Calculated properties

tetragonal strontium titanate (I4/mcm), Tc_Ti center, charge 0, spin 3/2, about C1 symmetry, nucleus: Tc with 6 O at 1.97 to 2.00 Å, part of the defect and with the most spin
functional: PBEsol on HSE06 geometries
remark: not checked against measurements; some of the distortion may be the host's own; the sign means little, as η is near 1
quadrupole coupling eQVzz/h of ⁹⁹Tc: 0.61 MHz